DFT results

BiSbTe3, two-dimensional structure; PBEsol+D3(BJ); E_vac − E_CBM 4.16 eV
PbTe, two-dimensional structure; DFT (PBEsol); E_vac − E_CBM 3.37 eV
CrOCl, two-dimensional structure, +2.4% in-plane biaxial strain; DFT (PBEsol); E_vac − E_CBM 5.14 eV
HfPtSe2Te2, sheet; DFT (PBE) (remark: doubtful); E_vac − E_CBM 4.95 eV
InBCO, two-dimensional structure; r2SCAN meta-GGA (remark: doubtful); E_vac − E_CBM 6.38 eV
BO2N, two-dimensional structure, uniaxial strain εyy = +0.5%, y in-plane and ⊥ shortest lattice vector; DFT-LDA (remark: doubtful); E_vac − E_CBM 7.47 eV
CdHgCl4, two-dimensional structure; vdW-DF; E_vac − E_CBM 4.94 eV
ZrS2, two-dimensional structure, uniaxially strained by +2% along a shortest lattice vector; HSE06 hybrid DFT; E_vac − E_CBM 4.94 eV
SnGeSSe, two-dimensional structure, +4% in-plane biaxial strain; HSEsol (remark: doubtful); E_vac − E_CBM 3.67 eV
MoSeTe, two-dimensional structure; DFT (PBE) (remark: doubtful); E_vac − E_CBM 3.37 eV
MoW3Te8, two-dimensional structure; DFT (PBEsol); E_vac − E_CBM 3.61 eV
As2O3, two-dimensional structure; rSCAN; E_vac − E_CBM 1.82 eV
HfSSe, two-dimensional structure, +2% in-plane biaxial strain; DFT-LDA; E_vac − E_CBM 5.25 eV
In6Se5S, two-dimensional structure; HSE06@PBE (remark: doubtful); E_vac − E_CBM 4.08 eV
Bi2Sb2SeS3Te2, two-dimensional structure; DFT (PBEsol); E_vac − E_CBM 4.85 eV
PtSe2, two-dimensional structure, fixed HfSe2 cell; r2SCAN meta-GGA; E_vac − E_CBM 4.46 eV
MoS2, two-dimensional structure, uniaxially strained by +3% along a shortest lattice vector, transverse dimensions unchanged; DFT (PBEsol); E_vac − E_CBM 4.33 eV
TiHf2S3Se3, two-dimensional structure, +2% in-plane biaxial strain; SCAN (remark: doubtful); E_vac − E_CBM 5.35 eV
BSb, two-dimensional structure; DFT (PBEsol); E_vac − E_CBM 4.24 eV
SnPbO2, two-dimensional structure, uniaxial strain εyy = +0.5%, y in-plane and ⊥ shortest lattice vector; HSE06 hybrid DFT; E_vac − E_CBM 1.90 eV
W2TeSe3, two-dimensional structure; DFT (PBE) (remark: doubtful); E_vac − E_CBM 3.77 eV
PbSeO3, two-dimensional structure; PBE0@PBE; E_vac − E_CBM 1.52 eV
ZrSSe, sheet; r2SCAN meta-GGA (remark: doubtful); E_vac − E_CBM 5.08 eV
MoSTe, two-dimensional structure; DFT (PBEsol) (remark: doubtful); E_vac − E_CBM 3.35 eV